Calculated properties

wurtzite AlN (stress-free, uniform polarization reversal through the layered hexagonal structure) was studied in HSE06 on r2SCAN+rVV10 geometries (remark: not checked against measurements), where its switching barrier equals 223.6 meV per formula unit.
a free-standing (111) film of 5 cation layers cut from polar orthorhombic (Pca21) ZrO2 (polar axis c, with 2 × (F⁻ added on the positive face and O replaced by F on the negative face) per 46 Å² cell) was studied in one-shot HSE06 on r2SCAN+rVV10 orbitals and geometries (remark: not checked against measurements; the k-mesh can miss a band edge), where its ionisation energy (polarization's positive face) equals 7.36 eV, its ionisation energy (polarization's negative face) equals 7.35 eV, its electron affinity (polarization's positive face) equals 1.94 eV, its electron affinity (polarization's negative face) equals 1.93 eV and its theoretical band gap (counting any surface states) equals 5.4 eV.